Within r2SCAN, a dilute O dopant in TaZr₅N₆ (C2/m, No. 12) is found to have a heat of solution of O on N's site of -3.72 eV, a heat of solution of O on N's site at saturation of 1.11 eV and a change of volume by one atom of O on N's site of 1.0 Å³.
A dilute O dopant in Hf₂Sc₂N₃ (R3̄m, No. 166) was studied in r2SCAN, where its heat of solution of O on N's site equals -6.79 eV, its heat of solution of O on N's site at saturation equals -0.35 eV and its change of volume by one atom of O on N's site equals -1.8 Å³.